First-principles data

Formula, Symmetry, Method, Effective density of states in the valence band at 300 K [cm^-3], VB1–VB2 splitting in the spin channel of the VBM [eV], Energy distance to the opposite-spin VBM [eV]
KYbC2O6, #15, r2SCAN meta-GGA, 1.1e+20, 0.05, 0.18
Sm2Co(SO4)2(TeO3)2, P-1, r2SCAN+U, 4.8e+20, 0.06, 0.07
NpTlRb2F8, #119, r2SCAN meta-GGA, 4.8e+20, 0.01, 0.58
Pb4CuS2O14H6, #2, r2SCAN meta-GGA, 6.9e+20, 0.49, 0.15